First-principles data

crystal & system & functional & remark & peak total electron-impact ionization cross section [Å²] \\
\hline
gaseous Si(CH2SiMe3)F3 & name: trifluoro(trimethylsilylmethyl)silane & binary-encounter-Bethe (BEB) theory on Hartree-Fock orbitals with an ωB97M-V threshold & this method missed its lab check & 18.5 \\